Calculated properties

* LaLuO3 (space group P3m1), +3% biaxial strain in the (0001) plane, other dimensions held: MACE-MPA-0+D3(BJ) (machine-learned potential) strain energy 25.45 meV atom⁻¹, mean in-plane stress σ∥ (positive = tensile) 8.912 GPa
* MoW3Se8, sheet, +3% biaxial strain in its plane: r2SCAN meta-GGA strain energy 25.26 meV atom⁻¹, mean normal membrane stress (tension positive) 4.082 N/m
* cubic Cd2 Cs1 F6 Rb1 (space group Fm-3m), +2% axial strain along [111] at fixed cross-section: DFT (PBE) strain energy 1.277 meV atom⁻¹, stress along the uniaxial loading direction (positive for tension) 1.515 GPa
* cubic O1 S1 Sn1 (space group P2_13), +2% uniaxial strain parallel to [110]: r2SCAN meta-GGA (remark: doubtful: it includes the strain energy of another functional's geometry) strain energy 2.249 meV atom⁻¹